Simulation summary

We ran r2SCAN ΔSCF on HSE06 geometries on a Si atom (bonded to 3 C at 1.83 to 1.88 Å; 3.5 Å from the defect's centre; 0.9 Å into the 4H-SiC from the interface at the Si face (0001) of 4H-SiC) at a C dangling bond (backed by three Si, a C adatom over a second-layer C) with N in place of the C (charge -1; spin moment 1 μB; 0.3 Å into the amorphous SiO2 from the interface at the Si face (0001) of 4H-SiC) in a stack of SiO₂/4H-SiC structure with polar interfaces (remark: atoms' shifts narrowly missed their lab check; one small model of the interface; the mean of any spin-split line; its carriers may lie in a trap of the stack's own; atoms move off their sites; the frozen core made Si's shifts 12% too large in test molecules) and found that its ΔBE (Si 2p, same atom, with defect minus without) is -0.92 eV.